DFT results

- InAlSnO5 in P2/m: r2SCAN+rVV10 cell volume per atom 12 Å³/atom